Simulation summary

formula, space group, case, theory, E_vac − E_VBM [eV]
triclinic WO3, P-1, "(100) surface, ending in half a plane of O over O and W, from the bulk band edges", r2SCAN, 8.15
Sr2Hf3O8(110) surface, C2/m, "O termination above O and Sr, from the bulk band edges", r2SCAN, 6.14